We ran DFT-PBEsol on tetragonal Rh3Ni5 [I-4m2, #119] and found that its total magnetic moment per atom is 0.49 μB per atom.
When Pt2Ge2TeSe [P21] (-1% uniaxial strain along [010]) is calculated with DFT-HSE06, the calculated E_gap is 0.60 eV.
We ran DFT-PBEsol on BeGeN2 [I-42d] and found that its hole effective mass (harmonic mean over directions) is 0.544 m0, its VRH shear modulus G is 145.6 GPa, its VRH Young's modulus is 352.3 GPa, its elastic stiffness c11 is 319.5 GPa and its elastic stiffness c12 is 141.1 GPa.
When Ba2HfOS3 [Immm] is calculated with AM05, the ΔE_f is -2.46 eV/atom.
We ran DFT-PBEsol on orthorhombic Ni2PtSi [Pmma, #51] (remark: doubtful: the cell's symmetry or starting geometry may have kept it from a lower structure) and found that its V/N is 11.8 Å^3/atom.
When tetragonal ordered AcY2O4I0.5Br0.5 [I4/mmm, #139] is calculated with DFT-PBEsol, the V/N is 18.9 Å^3/atom.
When C3H5N9 [P-1] (+2% biaxial strain in the (001) plane, other dimensions held) is calculated with HISS, the electron effective mass is 2.11 m0.
When tetragonal Co2PtNiSi2 [P-4m2, #115] is calculated with DFT-r2SCAN, the DOS within ~0.2 eV of E_F is 0.532 states/eV per atom.
We ran DFT-HSE06 on orthorhombic Ta3Pt5 [Cmmm, #65] and found that its DOS within ~0.2 eV of E_F is 0.449 states/eV per atom.
We ran SevenNet-0 (machine-learned potential) on hexagonal CuZnAs [P6_3mc, #186] (ε_biax = -4.5% in the (11-20) plane) and found that its V/N is 17.3 Å^3/atom.
When rhombohedral Bi6O8Te [R-3, #148] is calculated with PBEsol+D3(BJ) (remark: doubtful: it includes the strain energy of another functional's geometry), the ΔE_f is -1.06 eV/atom.
When Ca2TlGaN2 [P4mm] is calculated with DFT (LDA), the calculated E_gap is 0.00 eV.
We ran EAM (force field) on Co2Pt2Ni [Imm2] (-1.5% biaxial strain in the (001) plane) and found that its elastic strain energy is 4.711 meV/atom and its avg. in-plane stress (+ = tension) is -4.023 GPa.
We ran QSGW on rhombohedral carbonyl sulphide [R3m, #160] and found that its calculated E_gap is 9.45 eV.
We ran DFT-r2SCAN on cubic AgBGe4N4 [P-43m, #215] and found that its frequency of the lowest Γ-point optical mode (negative values denote imaginary frequencies) is -48.74 cm^-1.
We ran DFT-r2SCAN on tetragonal Ga2Al4P3Sb3 [P-4m2, #115] (P-4m2 atomic arrangement with 44% mixed pairs) and found that its V/N is 24.6 Å^3/atom.
When monoclinic C3H3ClN2O3 [P2_1/m, #11] is calculated with DFT (LDA) (remark: doubtful), the hole effective mass (harmonic mean over directions) is 3.505 m0.
When Pd4CoNiIn6 [I4/mmm] is calculated with HSEsol, the calculated E_gap is 0.00 eV.
We ran DFT-r2SCAN on tetragonal Mn3Pd5 [P4/mmm, #123] (ferromagnetic) and found that its ΔE_f is -0.42 eV/atom.
When hexagonal TiMo2TaS8 [P-6m2, #187] (uniaxial [1-100] strain of -0.8%) is calculated with HSE06+D3(BJ), the DOS within ~0.4 eV of E_F is 0.192 states/eV per atom.
When monoclinic elemental selenium [C2/m, #12] is calculated with DFT (LDA) (remark: doubtful), the DOS within ~0.2 eV of E_F is 0.140 states/eV per atom.
When orthorhombic WPt5Pd2 [Fmmm, #69] is calculated with DFT (LDA) (remark: doubtful: it includes the strain energy of another functional's geometry), the ΔE_f is -0.20 eV/atom.
We ran DFT-PBEsol on tetragonal ordered Mg0.5Hg0.5GeP2 [I-4, #82] and found that its absorption edge at α = 10 μm⁻¹ is 1.785 eV, its optical reflectivity at a wavelength of 589 nm is 45.23 %, its refractive index at 589 nm is 4.541, its optical extinction coefficient at a wavelength of 589 nm is 1.568, its refractive index at 193 nm is 1.441 and its optical extinction coefficient at a wavelength of 193 nm is 2.385.
We ran DFT-PBEsol on orthorhombic CaPdNi [Imma, #74] and found that its V/N is 16.5 Å^3/atom.